IrO₂ (iridium oxide) (P4₂/mnm), N interstitial migration, in its stable configuration N displaces O and occupies its site, at the highest-energy transition state for 3D diffusion, N coordinated by 2 O and 2 Ir / r2SCAN / d_min(N-O) 1.78 angstrom / d_min(N-Ir) 1.95 angstrom / shortest distance from N to any O site of the undistorted host lattice 1.28 angstrom / N hop length 2.32 angstrom